Simulation summary

When Pd2Pt5Ga (space group Pbam, No. 55) is calculated with r2SCAN, the nearest neighbours (Pd–Ga) is 2.65 Å, the nearest neighbours (Pt–Ga) is 2.69 Å and the nearest neighbours (Pt–Pt) is 2.72 Å. We ran r2SCAN on K2TiTeO6 (space group R3) and found that its nearest neighbours (Te–O) is 1.92 Å, its nearest neighbours (Ti–O) is 1.95 Å and its nearest neighbours (K–O) is 2.57 Å. When Ta2Nb4In3C3 (space group C2/c, No. 15) is calculated with r2SCAN, the nearest neighbours (Ta–C) is 2.17 Å, the nearest neighbours (Nb–C) is 2.20 Å and the nearest neighbours (Nb–In) is 3.02 Å. When LaNbPt2Sn2 (space group Pmn21, No. 31) is calculated with r2SCAN, the nearest neighbours (Nb–Pt) is 2.53 Å, the nearest neighbours (Pt–Sn) is 2.68 Å and the nearest neighbours (La–Pt) is 2.95 Å. When PdZn8 (space group I4/mmm, No. 139) is calculated with r2SCAN, the nearest neighbours (Zn–Zn) is 2.67 Å and the nearest neighbours (Pd–Zn) is 2.70 Å. We ran r²SCAN+U+rVV10 on MoSBr3 (space group C2/c, No. 15) and found that its nearest neighbours (S–S) is 2.01 Å, its nearest neighbours (Mo–S) is 2.45 Å and its nearest neighbours (Mo–Br) is 2.53 Å. We ran r²SCAN+rVV10 on CsK2InP2 (space group Ibam, No. 72) and found that its nearest neighbours (In–P) is 2.64 Å, its nearest neighbours (K–P) is 3.22 Å and its nearest neighbours (Cs–Cs) is 3.49 Å. When Ag2NiInF8 (space group P2/m, No. 10) is calculated with r²SCAN+U, the nearest neighbours (Ni–F) is 1.95 Å, the nearest neighbours (In–F) is 2.10 Å and the nearest neighbours (Ag–F) is 2.21 Å. When KThReN4 (space group P21/m, No. 11) is calculated with r2SCAN, the nearest neighbours (Re–N) is 1.78 Å, the nearest neighbours (Th–N) is 2.40 Å and the nearest neighbours (K–N) is 2.80 Å. When C10H8O4N6 (space group P-1) is calculated with r²SCAN+rVV10, the nearest neighbours (C–H) is 1.08 Å, the nearest neighbours (N–N) is 1.13 Å, the nearest neighbours (C–O) is 1.20 Å and the nearest neighbours (C–C) is 1.38 Å. When NiMn2O4 (space group Fdd2) is calculated with r²SCAN+U, the nearest neighbours (Mn–O) is 1.92 Å and the nearest neighbours (Ni–O) is 1.97 Å. We ran r2SCAN on Ag2HgF5 (space group C2/c) and found that its nearest neighbours (Hg–F) is 2.13 Å and its nearest neighbours (Ag–F) is 2.17 Å. We ran r2SCAN on HfTiIr2Sb2 (space group Pm, No. 6) and found that its nearest neighbours (Ir–Sb) is 2.64 Å, its nearest neighbours (Ti–Ir) is 2.64 Å and its nearest neighbours (Hf–Ir) is 2.71 Å. When Li3Mn2US6 (space group C2/m) is calculated with r2SCAN, the nearest neighbours (Mn–S) is 2.59 Å, the nearest neighbours (U–S) is 2.62 Å and the nearest neighbours (Li–S) is 2.64 Å. When PtSbAs (space group P21/c, No. 14) is calculated with r2SCAN, the nearest neighbours (Pt–As) is 2.52 Å and the nearest neighbours (Sb–As) is 2.64 Å. We ran r2SCAN on Hg2TcF6 (space group P-1) and found that its nearest neighbours (Tc–F) is 1.93 Å and its nearest neighbours (Hg–F) is 2.22 Å.